Simulation summary

[r2SCAN meta-GGA] NaLi3C2O6 (P-3m1, #164) (remark: doubtful: the cell and its end members may not have kept one structure): E_mix (ref. Na2CO3 and Li2CO3, both P63/mmc) = 38.32 meV atom⁻¹